compound & space group & case & functional & result \\
\hline
Cu2InGaTe2Se2 & C2 & (20-1) surface, ending in Te over CuGa, from the bulk band edges & HSE06 & IP 5.3 eV \\
ThCr2Si2-type Co2PrP2(103) & - & outermost layer Co, subsurface P & r2SCAN & isotropic surface stress f (tensile positive) 1.2 N/m \\